Relaxed structures from a DFT study of Be on Al's site next to a vacancy of As in AlAs (F-43m)

They can include metastable forms and reference structures, such as a clean host or a free molecule. Learned potentials proposed many of the starting structures, and made any amorphous part.

A periodic cell (Al127As127Be, charge +2), relaxed in HSE06:
255
Lattice="-11.3653 11.3653 11.3653 11.3653 -11.3653 11.3653 11.3653 11.3653 -11.3653" pbc="T T T"
As 7.116 7.107 -7.085
As 9.905 9.892 -7.123
Al 14.551 8.166 -6.028
Al 11.006 11.711 -6.029
Al 5.682 5.68 -5.677
Al 8.484 14.238 -5.688
Al 11.335 5.669 -5.606
Al 8.51 8.494 -5.606
As 7.107 4.267 -4.26
As 7.076 9.94 -4.258
As 7.087 15.639 -4.252
As 15.645 7.065 -4.21
As 10.009 7.168 -4.183
As 9.905 12.805 -4.21
Al 5.685 2.844 -2.842
Al 11.35 2.828 -2.827
Al 17.032 2.843 -2.839
Al 8.531 5.69 -2.848
Al 14.129 5.669 -2.812
Al 5.669 8.509 -2.827
Al 8.51 11.288 -2.812
Al 2.839 11.361 -2.84
Al 5.683 14.191 -2.839
Al 2.845 17.04 -2.846
Be 11.019 8.178 -2.496
As 12.706 7.168 -1.486
As 10.009 9.865 -1.486
As 7.104 1.423 -1.423
As 12.785 1.417 -1.417
As 18.46 1.424 -1.422
As 4.264 4.264 -1.423
As 9.941 4.265 -1.418
As 15.608 4.275 -1.425
As 1.421 7.105 -1.423
As 7.106 7.1 -1.418
As 4.258 9.944 -1.418
As 7.116 12.767 -1.425
As 4.265 15.62 -1.422
Al 11.365 -0.003 0.002
Al 17.036 0.005 -0.006
Al 2.841 2.844 -0.013
Al 8.523 2.842 0
Al 14.2 2.842 0.002
Al 19.877 2.848 -0.007
Al 5.683 5.682 0
Al 11.371 5.69 -0.008
Al 17.032 5.683 -0.001
Al 2.838 8.524 0.001
Al 8.531 8.53 -0.008
Al 14.129 8.494 0.013
Al 11.335 11.288 0.013
Al 0.003 11.369 0.007
Al 5.682 11.359 0.002
Al 2.846 14.195 -0.006
Al 8.524 14.191 -0.001
Al 5.688 17.036 -0.007
Al 2.852 19.876 -0.026
As 12.785 -1.421 1.422
As 4.264 1.424 1.415
As 9.945 1.423 1.419
As 15.623 1.422 1.42
As 21.304 1.419 1.419
As 1.43 4.276 1.406
As 7.101 4.26 1.422
As 12.783 4.267 1.415
As 18.46 4.265 1.417
As -1.422 7.102 1.422
As 4.264 7.105 1.418
As 9.941 7.1 1.417
As 15.608 7.107 1.407
As 1.42 9.945 1.421
As 7.107 9.942 1.415
As 12.781 9.94 1.447
As -1.421 12.789 1.428
As 4.262 12.783 1.42
As 9.948 12.767 1.407
As 1.409 15.612 1.409
As 7.106 15.619 1.417
As 4.26 18.464 1.419
As 1.418 21.308 1.382
Al 2.829 -0.012 2.779
Al 8.536 0 2.839
Al 14.202 0.001 2.84
Al 19.849 0.005 2.809
Al 5.684 2.843 2.839
Al 11.364 2.844 2.838
Al 17.038 2.846 2.836
Al -0.015 2.881 2.801
Al 2.841 5.695 2.838
Al 8.523 5.682 2.84
Al 14.2 5.68 2.84
Al -0.003 8.53 2.838
Al 5.685 8.524 2.838
Al 2.842 11.362 2.84
Al 8.521 11.359 2.84
Al 5.687 14.198 2.836
Al 2.845 17.009 2.809
Al 0.011 19.901 2.79
Al 17.049 -2.844 2.856
Al 11.35 8.509 2.854
Al -2.836 11.37 2.852
Al -0.003 14.208 2.856
Al -2.841 17.048 2.856
As 4.289 -1.381 4.234
As 1.46 1.448 4.234
As 1.367 18.43 4.243
As 12.784 -4.262 4.264
As 9.951 -1.421 4.258
As 15.621 -1.422 4.261
As 7.108 1.424 4.258
As 12.784 1.424 4.258
As 18.462 1.419 4.262
As -1.426 4.263 4.262
As 4.264 4.267 4.258
As 9.945 4.264 4.259
As 15.623 4.262 4.26
As 1.42 7.11 4.258
As 7.104 7.105 4.259
As 12.785 7.099 4.265
As -1.421 9.943 4.264
As 4.264 9.944 4.258
As 9.94 9.944 4.265
As -4.263 12.787 4.265
As 1.419 12.781 4.261
As 7.103 12.783 4.26
As -1.417 15.64 4.28
As 4.26 15.622 4.263
Al 8.549 -2.855 5.671
Al 14.204 -2.843 5.686
Al 5.744 -0.012 5.694
Al 11.371 0.001 5.681
Al 17.031 0.001 5.681
Al 8.536 2.843 5.682
Al 14.202 2.841 5.681
Al 2.829 2.903 5.694
Al -0.014 5.708 5.671
Al 5.684 5.695 5.682
Al 11.365 5.681 5.685
Al 17.036 5.688 5.677
Al -2.85 8.528 5.678
Al 2.842 8.53 5.681
Al 8.521 8.524 5.685
Al 14.202 8.522 5.684
Al -5.683 11.366 5.686
Al -0.002 11.364 5.686
Al 5.682 11.362 5.681
Al 11.363 11.362 5.684
Al -2.844 14.207 5.688
Al 2.842 14.19 5.681
Al 8.529 14.195 5.677
Al 5.713 17.009 5.678
As 12.785 -7.105 7.103
As 9.95 -4.269 7.103
As 15.623 -4.266 7.103
As 7.141 -1.423 7.105
As 12.785 -1.42 7.102
As 4.289 1.448 7.063
As 9.951 1.424 7.102
As 15.622 1.421 7.104
As 1.418 4.301 7.105
As 7.116 4.276 7.093
As 12.785 4.26 7.103
As -1.428 7.11 7.103
As 4.264 7.11 7.102
As 9.946 7.105 7.102
As 15.623 7.104 7.104
As -4.264 9.945 7.103
As 1.421 9.945 7.102
As 7.101 9.945 7.103
As -7.101 12.789 7.104
As -1.425 12.782 7.103
As 4.262 12.781 7.104
As 9.944 12.783 7.104
As 1.416 15.6 7.107
As 7.114 15.612 7.113
Al 8.529 -5.683 8.523
Al 14.203 -5.685 8.523
Al 5.732 -2.829 8.512
Al 11.369 -2.84 8.522
Al 8.549 0.011 8.537
Al 11.371 2.843 8.526
Al 0.011 2.892 8.511
Al 5.722 2.881 8.538
Al -2.843 5.688 8.524
Al 2.852 5.708 8.536
Al 8.532 5.692 8.528
Al -5.681 8.521 8.517
Al 0.001 8.528 8.522
Al 5.684 8.53 8.526
Al 11.366 8.525 8.519
Al -2.844 11.363 8.523
Al 2.837 11.364 8.525
Al 8.516 11.369 8.519
Al 3.185 0.345 8.881
As 9.944 -7.105 9.945
As 7.102 -4.266 9.948
As 7.104 1.42 9.949
As 12.784 1.417 9.943
As -1.425 4.261 9.948
As 4.26 4.263 9.949
As 9.943 4.26 9.944
As -4.264 7.103 9.945
As 7.101 7.102 9.944
As 12.784 7.097 9.938
As -7.101 9.945 9.937
As -1.419 9.946 9.942
As 4.258 9.943 9.943
As 9.937 9.944 9.938
As 4.28 -1.473 9.982
As 9.95 -1.421 9.951
As 1.367 1.439 9.982
As 1.419 7.11 9.951
Al 11.351 11.376 11.339
Al 11.36 -5.674 11.356
Al 8.529 -2.841 11.365
Al 5.713 0.004 11.404
Al 8.529 2.848 11.376
Al 2.845 2.872 11.404
Al -0.001 5.688 11.365
Al 5.688 5.688 11.376
Al 11.364 5.682 11.359
Al -2.833 8.519 11.356
Al 2.845 8.528 11.372
Al 8.522 8.524 11.359
Al -5.681 11.365 11.352
As 7.114 -1.432 12.801
As 4.26 1.419 12.791
As 1.409 4.273 12.801
As 7.106 4.265 12.793
As -1.423 7.103 12.787
As 4.265 7.104 12.793
As 9.94 7.099 12.786
As 7.087 9.934 12.774
As -4.249 9.954 12.772
Al 8.512 -5.677 14.2
Al 5.667 -2.844 14.205
Al 2.842 0.001 14.223
Al -0.003 2.826 14.205
Al 5.687 2.846 14.215
Al -2.836 5.671 14.2
Al 2.846 5.688 14.217
Al -5.644 8.51 14.166
Al 0.005 8.521 14.204
As 7.095 -4.262 15.623
As 4.262 -1.422 15.632
As 1.419 1.421 15.632
As -1.421 4.254 15.623
As 4.262 4.262 15.63
As -4.261 7.098 15.628
Al 0.004 5.675 17.043
Al 2.842 2.842 17.051
As 1.421 -1.42 18.468
Al 2.842 0.001 19.882
Al -0.003 2.843 19.883
As 1.42 1.424 21.302

A periodic cell (Al127As127Be), relaxed in r2SCAN:
255
Lattice="-11.3575 11.3575 11.3575 11.3575 -11.3575 11.3575 11.3575 11.3575 -11.3575" pbc="T T T"
Al 11.405 8.57 -8.526
As 7.102 7.099 -7.096
As 12.781 7.107 -7.107
As 9.948 9.948 -7.11
As 7.099 12.778 -7.099
Al 5.68 5.675 -5.672
Al 11.355 5.685 -5.682
Al 8.526 8.522 -5.684
Al 5.68 11.356 -5.678
As 12.771 4.26 -4.26
As 4.258 7.094 -4.256
As 9.933 7.096 -4.258
As 7.102 9.934 -4.261
As 4.26 12.779 -4.261
As 7.076 4.247 -4.233
Al 8.534 11.356 -2.858
Al 5.622 2.848 -2.803
Al 11.349 2.838 -2.837
Al 2.844 5.668 -2.83
Al 8.508 5.675 -2.837
Al 14.193 5.682 -2.844
Al 5.68 8.51 -2.837
Al 11.355 8.52 -2.847
Al 2.842 11.358 -2.839
Al 5.684 14.198 -2.844
Al 2.839 17.044 -2.836
As 1.476 1.507 -1.362
As 4.169 4.2 -1.361
As 9.927 4.254 -1.416
As 15.614 4.262 -1.424
As 7.075 7.07 -1.408
As 12.771 7.098 -1.422
As 4.26 9.937 -1.421
As 9.931 9.928 -1.421
As 7.108 12.774 -1.432
As 4.259 15.616 -1.423
As 1.424 18.467 -1.415
As 7.014 1.423 -1.343
Be 2.524 3.152 -0.314
Al 11.356 0.003 0.002
Al 0.035 0.056 -0.01
Al 8.5 2.837 0.002
Al 14.195 2.84 -0.002
Al 5.623 5.639 -0.009
Al 0.009 5.668 0.005
Al 11.349 5.674 0
Al 17.033 5.678 0.002
Al 2.834 8.517 -0.005
Al 8.503 8.501 -0.003
Al 14.191 8.516 0.001
Al 0 11.358 0.002
Al 5.682 11.357 -0.006
Al 11.352 11.35 -0.002
Al 2.837 14.197 -0.002
Al 0.003 17.044 -0.001
Al 5.675 17.037 0.002
Al 5.587 0.104 0.221
As 1.477 4.2 1.331
As 7.089 -1.41 1.448
As 1.498 -1.334 1.416
As 9.931 1.418 1.42
As 15.617 1.42 1.418
As 7.009 4.176 1.418
As 12.776 4.261 1.421
As -1.417 7.094 1.419
As 4.253 7.099 1.414
As 9.904 7.066 1.423
As 15.613 7.099 1.421
As 1.417 9.937 1.421
As 7.097 9.935 1.418
As 12.764 9.926 1.422
As -1.422 12.779 1.421
As 4.257 12.775 1.418
As 9.936 12.775 1.417
As 1.416 15.616 1.42
As 7.097 15.614 1.416
As -1.389 18.488 1.422
Al 5.574 2.605 2.728
Al 17.037 -2.841 2.839
Al 14.198 0 2.839
Al 19.876 0.006 2.832
Al 3.046 0.091 2.754
Al 0.034 2.849 2.782
Al 11.355 2.836 2.835
Al 17.034 2.844 2.844
Al 2.831 5.639 2.784
Al 8.463 5.626 2.829
Al -2.834 5.675 2.841
Al 14.194 5.683 2.845
Al 0.002 8.51 2.841
Al 5.671 8.515 2.832
Al 11.337 8.499 2.839
Al -2.84 11.356 2.841
Al 2.833 11.357 2.843
Al 8.518 11.354 2.839
Al -0.005 14.198 2.845
Al 5.677 14.194 2.838
Al 2.841 17.036 2.835
Al -2.823 17.055 2.839
Al 8.537 -0.016 2.855
As 1.494 1.423 4.175
As 7.086 1.391 4.246
As -1.395 4.247 4.237
As 4.259 4.172 4.167
As 1.431 7.07 4.236
As 7.086 7.084 4.247
As 4.288 -1.412 4.25
As 9.952 -1.431 4.269
As 15.617 -1.421 4.259
As 12.778 1.422 4.258
As 9.927 4.253 4.25
As 15.618 4.271 4.27
As -4.257 7.1 4.263
As 12.775 7.104 4.267
As -1.422 9.934 4.263
As 4.257 9.935 4.258
As 9.935 9.932 4.262
As -4.26 12.778 4.26
As 1.406 12.774 4.269
As 7.098 12.775 4.259
As -1.426 15.617 4.267
As 4.255 15.614 4.258
Al 0.046 0.007 5.628
Al 5.668 5.625 5.622
Al 2.837 -2.828 5.666
Al 8.524 -2.846 5.684
Al 14.197 -2.843 5.681
Al 5.695 -0.015 5.697
Al 11.363 0.001 5.682
Al -2.825 2.842 5.664
Al 2.843 2.837 5.66
Al 8.502 2.838 5.663
Al 14.197 2.844 5.68
Al -5.68 5.698 5.697
Al 0.003 5.675 5.668
Al 11.349 5.679 5.675
Al -2.846 8.523 5.688
Al 2.836 8.501 5.664
Al 8.511 8.507 5.672
Al -0.02 11.356 5.696
Al 5.678 11.354 5.678
Al -2.854 14.199 5.694
Al 2.834 14.195 5.679
Al 5.676 17.029 5.681
As 12.773 -7.096 7.097
As 4.257 -4.251 7.089
As 9.94 -4.263 7.101
As 1.423 -1.413 7.089
As 7.108 -1.43 7.112
As 12.779 -1.419 7.1
As -1.391 1.416 7.067
As 4.259 1.418 7.092
As 9.928 1.42 7.089
As -4.252 4.26 7.092
As 1.424 4.253 7.087
As 7.089 4.253 7.087
As 12.775 4.265 7.097
As -7.096 7.132 7.131
As -1.419 7.096 7.094
As 4.262 7.065 7.064
As 9.938 7.101 7.099
As -4.271 9.948 7.11
As 1.418 9.928 7.092
As 7.1 9.932 7.096
As -1.452 12.773 7.128
As 4.256 12.774 7.096
As 7.096 15.613 7.1
Al 11.366 -8.524 8.527
Al 8.516 -5.681 8.519
Al 5.676 -2.843 8.524
Al 11.358 -2.839 8.519
Al 2.841 0.003 8.517
Al 8.521 0.001 8.524
Al 0.003 2.838 8.51
Al 5.675 2.836 8.516
Al 11.352 2.842 8.513
Al -2.843 5.685 8.517
Al 2.839 5.674 8.509
Al 8.514 5.679 8.51
Al -0.008 8.52 8.516
Al 5.678 8.498 8.497
Al 11.36 8.527 8.521
Al 2.837 11.35 8.513
Al 8.524 11.354 8.52
Al 5.676 14.193 8.518
Al -5.688 8.573 8.57
Al -8.527 11.413 8.555
Al -2.892 11.365 8.566
As 9.935 -7.096 9.934
As 7.096 -4.262 9.94
As 12.773 -4.259 9.934
As 4.255 -1.42 9.939
As 9.939 -1.419 9.94
As 1.416 1.417 9.937
As 7.097 1.422 9.939
As 12.773 1.42 9.934
As -1.421 4.26 9.931
As 4.26 4.261 9.937
As 9.936 4.265 9.935
As -4.268 7.108 9.942
As 1.417 7.098 9.931
As 7.106 7.103 9.935
As -1.43 9.945 9.942
As 4.261 9.926 9.924
As 9.963 9.959 9.949
As 1.419 12.775 9.935
As 7.097 12.774 9.936
As -7.099 10.029 10.022
Al 8.516 -8.514 11.352
Al 8.519 -2.842 11.358
Al 5.678 0 11.359
Al -2.839 2.837 11.352
Al 2.837 2.84 11.356
Al 8.519 2.844 11.358
Al -0.005 5.683 11.354
Al 5.684 5.682 11.355
Al -8.514 8.537 11.36
Al -2.853 8.531 11.356
Al 2.84 8.516 11.352
Al 8.533 8.531 11.354
Al 5.677 11.352 11.351
As 9.933 -9.933 12.772
As 7.097 -7.098 12.779
As 7.098 -1.421 12.778
As 4.257 1.42 12.778
As 1.415 4.262 12.775
As 7.108 4.271 12.779
As -7.098 7.103 12.778
As -1.429 7.107 12.776
As 4.26 7.099 12.774
As 1.421 9.937 12.774
As 7.099 9.937 12.775
Al 5.678 -2.84 14.199
Al 2.833 -0.005 14.196
Al -0.001 2.835 14.195
Al 5.683 2.844 14.196
Al -2.837 5.672 14.194
Al 2.842 5.677 14.195
Al -5.663 8.498 14.211
Al 0.006 8.514 14.195
As 4.256 -1.42 15.618
As 1.417 1.416 15.616
As -1.419 4.255 15.615
As 4.261 4.259 15.616
As -4.25 7.083 15.626
As 1.422 7.095 15.615
Al 0.002 -0.003 17.043
Al 5.671 0.006 17.037
Al -2.838 2.837 17.038
Al 2.834 2.843 17.035
Al 0 5.676 17.035
Al 2.835 -2.826 17.052
As 1.431 -1.398 18.483
As -1.417 1.419 18.459
As 4.253 1.424 18.453

A periodic cell (Al127As127Be), relaxed in HSE06:
255
Lattice="-11.3653 11.3653 11.3653 11.3653 -11.3653 11.3653 11.3653 11.3653 -11.3653" pbc="T T T"
Be 11.05 11.05 -11.05
As 12.694 10.004 -10.004
As 10.004 12.695 -10.004
Al 11.37 8.534 -8.534
Al 8.533 11.37 -8.534
As 7.107 7.107 -7.107
As 12.786 7.108 -7.107
As 9.941 9.942 -7.102
As 7.107 12.786 -7.107
Al 5.689 5.69 -5.689
Al 11.367 5.685 -5.685
Al 8.525 8.526 -5.682
Al 5.685 11.367 -5.685
Al 11.361 11.361 -5.683
As 7.119 4.273 -4.273
As 12.788 4.263 -4.263
As 4.273 7.119 -4.273
As 9.948 7.106 -4.261
As 7.106 9.949 -4.261
As 4.263 12.788 -4.263
Al 5.703 2.858 -2.858
Al 2.858 5.703 -2.858
Al 11.368 2.841 -2.841
Al 17.05 2.835 -2.835
Al 8.531 5.687 -2.839
Al 14.21 5.684 -2.842
Al 5.687 8.531 -2.839
Al 11.369 8.525 -2.84
Al 2.841 11.368 -2.841
Al 8.525 11.369 -2.84
Al 5.684 14.21 -2.842
Al 2.835 17.051 -2.835
As 4.252 4.252 -1.452
As 7.097 1.422 -1.422
As 12.788 1.42 -1.42
As 18.467 1.416 -1.416
As 9.947 4.262 -1.418
As 15.63 4.263 -1.419
As 1.422 7.098 -1.422
As 7.094 7.095 -1.42
As 12.788 7.103 -1.419
As 4.262 9.947 -1.418
As 9.941 9.942 -1.42
As 1.419 12.788 -1.42
As 7.102 12.788 -1.419
As 4.262 15.63 -1.419
As 1.416 18.468 -1.416
Al 2.741 2.74 -0.233
Al 5.663 0.004 -0.004
Al 11.365 -0.001 0.001
Al 17.048 -0.004 0.004
Al 8.523 2.838 -0.003
Al 14.206 2.847 0.005
Al 19.928 2.785 0.009
Al 0.004 5.664 -0.004
Al 5.669 5.669 0
Al 11.367 5.685 0.005
Al 2.838 8.523 -0.003
Al 8.52 8.52 0.003
Al -0.001 11.365 0.001
Al 5.684 11.367 0.005
Al 11.364 11.364 0
Al 2.847 14.207 0.005
Al -0.004 17.048 0.004
Al 2.784 19.928 0.009
As 4.17 1.419 1.334
As 1.419 4.17 1.334
As 7.092 -1.415 1.415
As 12.785 -1.423 1.424
As 18.467 -1.424 1.424
As 9.945 1.423 1.423
As 15.627 1.424 1.422
As 7.093 4.254 1.415
As 12.789 4.274 1.434
As -1.415 7.093 1.415
As 4.254 7.093 1.415
As 9.943 7.103 1.427
As 1.422 9.945 1.423
As 7.103 9.943 1.427
As -1.424 12.785 1.424
As 4.274 12.789 1.433
As 1.424 15.628 1.422
As -1.424 18.468 1.424
Al 5.673 -2.837 2.838
Al 11.362 -2.845 2.845
Al 17.047 -2.839 2.84
Al 2.784 -0.009 2.802
Al 8.516 0.001 2.837
Al 14.205 0.004 2.84
Al -0.009 2.785 2.802
Al 5.626 2.832 2.787
Al 11.364 2.848 2.845
Al 17.055 2.845 2.838
Al 2.832 5.626 2.787
Al -2.838 5.673 2.838
Al 8.517 5.68 2.842
Al 0.001 8.516 2.837
Al 5.679 8.517 2.842
Al 11.366 8.528 2.849
Al -2.846 11.363 2.846
Al 2.848 11.364 2.845
Al 8.528 11.366 2.849
Al 0.004 14.206 2.84
Al -2.84 17.047 2.84
Al 2.844 17.056 2.838
Al 14.207 5.703 2.861
Al 5.702 14.207 2.861
As 4.24 -1.408 4.233
As 7.069 1.425 4.228
As -1.408 4.24 4.233
As 4.251 4.251 4.248
As 1.425 7.069 4.228
As 7.1 -4.26 4.26
As 12.785 -4.27 4.271
As 9.939 -1.422 4.262
As 15.626 -1.417 4.26
As 1.416 1.416 4.263
As 12.784 1.423 4.263
As 9.943 4.272 4.268
As 15.631 4.268 4.263
As -4.261 7.1 4.26
As 7.105 7.105 4.265
As 12.79 7.137 4.296
As -1.422 9.939 4.262
As 4.271 9.944 4.268
As 9.95 9.95 4.273
As -4.271 12.785 4.271
As 1.423 12.784 4.263
As 7.137 12.791 4.296
As -1.417 15.627 4.259
As 4.267 15.631 4.263
Al 5.694 -5.688 5.688
Al 11.365 -5.696 5.696
Al 2.844 -2.838 5.675
Al 8.523 -2.848 5.686
Al 14.205 -2.834 5.679
Al 5.669 -0.002 5.665
Al 11.36 0.002 5.681
Al -2.838 2.845 5.675
Al 2.835 2.835 5.68
Al 8.504 2.842 5.663
Al 14.207 2.845 5.682
Al -5.688 5.694 5.688
Al -0.003 5.669 5.665
Al 5.677 5.677 5.671
Al 11.362 5.7 5.697
Al -2.849 8.524 5.686
Al 2.841 8.504 5.663
Al 8.528 8.528 5.692
Al -5.696 11.365 5.696
Al 0.001 11.361 5.681
Al 5.7 11.363 5.697
Al -2.834 14.205 5.679
Al 2.844 14.207 5.682
As 7.117 -7.114 7.114
As 12.817 -7.113 7.113
As 4.267 -4.263 7.1
As 9.95 -4.272 7.111
As 1.424 -1.421 7.103
As 7.097 -1.422 7.094
As 12.783 -1.418 7.103
As -1.422 1.424 7.103
As 4.262 1.42 7.101
As 9.932 1.424 7.091
As -4.263 4.268 7.1
As 1.419 4.263 7.101
As 7.102 4.266 7.098
As 12.785 4.265 7.103
As -7.115 7.118 7.114
As -1.422 7.098 7.094
As 4.265 7.102 7.098
As 9.957 7.132 7.126
As 1.424 9.932 7.091
As -4.272 9.95 7.111
As 7.132 9.958 7.126
As -7.113 12.817 7.113
As -1.418 12.783 7.103
As 4.264 12.785 7.103
Al 8.578 -5.739 8.533
Al 5.702 -2.861 8.524
Al 11.368 -2.842 8.527
Al 2.847 -0.005 8.524
Al 8.52 -0.001 8.517
Al -0.005 2.847 8.524
Al 5.684 2.842 8.521
Al 11.36 2.841 8.518
Al -2.861 5.703 8.524
Al 2.842 5.684 8.521
Al 8.527 5.69 8.521
Al -0.002 8.52 8.517
Al 5.69 8.528 8.521
Al -5.739 8.578 8.533
Al -2.842 11.368 8.527
Al 2.841 11.36 8.519
Al 11.596 -8.623 8.623
Al 11.356 8.563 8.581
Al 8.563 11.357 8.581
Al -8.624 11.599 8.625
As 10.03 -7.195 9.946
As 7.137 -4.296 9.94
As 4.274 -1.433 9.941
As 9.942 -1.42 9.943
As 1.419 1.42 9.942
As 7.102 1.419 9.942
As -1.434 4.274 9.941
As 4.263 4.263 9.942
As 9.944 4.262 9.942
As -4.296 7.137 9.94
As 1.419 7.103 9.942
As 7.107 7.107 9.944
As -1.421 9.942 9.943
As 4.262 9.944 9.941
As -7.195 10.031 9.946
As 10.004 10.004 10.036
Al 5.7 -5.696 11.368
Al 2.848 -2.845 11.367
Al 8.528 -2.849 11.364
Al 5.684 -0.005 11.364
Al -2.846 2.848 11.367
Al 2.841 2.841 11.363
Al 8.525 2.84 11.361
Al -5.697 5.7 11.368
Al -0.005 5.685 11.364
Al 5.685 5.685 11.364
Al -2.85 8.528 11.364
Al 2.84 8.525 11.361
Al 8.534 8.534 11.36
As 7.132 -7.125 12.773
As 4.271 -4.267 12.787
As 1.422 -1.423 12.786
As 7.103 -1.426 12.787
As -1.423 1.423 12.786
As 4.262 1.418 12.783
As -4.268 4.272 12.787
As 1.418 4.262 12.783
As 7.106 4.261 12.782
As -7.126 7.132 12.773
As -1.427 7.103 12.787
As 4.261 7.106 12.782
Al 5.68 -2.841 14.214
Al 2.838 0.003 14.207
Al 0.003 2.838 14.207
Al 5.687 2.84 14.199
Al -2.842 5.68 14.214
Al 2.839 5.687 14.199
As 4.254 -1.415 15.637
As 1.422 1.422 15.633
As -1.415 4.254 15.637
As 4.273 4.273 15.611
Al 2.858 2.858 17.027
Al 2.832 -2.787 17.104
Al 0.004 0.004 17.067
Al -2.788 2.832 17.104
As 1.42 -1.334 18.561
As -1.335 1.419 18.56
